Computed values

r2SCAN meta-GGA run on Al5In3P3As2Sb3 in Pm finished: CBM effective mass = 0.13 mₑ
PBE+D3 run on BiSbSe2Te in R3m finished: CBM effective mass = 0.12 mₑ
DFT-LDA run on ScSbSe2Te in R3m finished: CBM effective mass = 0.50 mₑ
PBE+D3(BJ) run on Pb3SnGe2P6 in P31m (remark: doubtful: the gap is so narrow that the bands may be inverted) finished: CBM effective mass = 0.31 mₑ
r2SCAN+D3(BJ) run on ordered In0.5Ga0.5Se in R3m finished: CBM effective mass = 0.11 mₑ
LDA+U run on BiNbO4 (bismuth orthoniobate) in I4_1/amd finished: CBM effective mass = 0.47 mₑ
DFT (PBEsol) run on SnBiSbTe4 in R3m (remark: doubtful: the gap is so narrow that the bands may be inverted) finished: CBM effective mass = 0.10 mₑ
PBE+D3 run on ordered ZnSn0.5Si0.25Ge0.25N2 in P1 finished: CBM effective mass = 0.17 mₑ
RPBE run on Cd2ZnTe3 in Cmc2_1 finished: CBM effective mass = 0.09 mₑ
DFT (PBE) run on ordered W0.5Mo0.5S2 in Pmmn, 2D sheet, 1 monolayer finished: CBM effective mass = 0.43 mₑ
PBE+D3 run on ordered InAl0.5Ga0.5S3 in R3 finished: CBM effective mass = 0.10 mₑ
r2SCAN meta-GGA run on ZrGeSi4N8 in Pm finished: CBM effective mass = 0.83 mₑ
DFT-LDA run on Ag2TlInI4 in I422 finished: CBM effective mass = 0.36 mₑ
DFT (PBEsol) run on LaSiGeTaO8 in I-4m2 finished: CBM effective mass = 0.62 mₑ
DFT-LDA run on Cs2PtClF5 in I4mm finished: CBM effective mass = 1.09 mₑ
DFT (PBE) run on ordered SrAl1.5In0.5S4 in Pm finished: CBM effective mass = 1.29 mₑ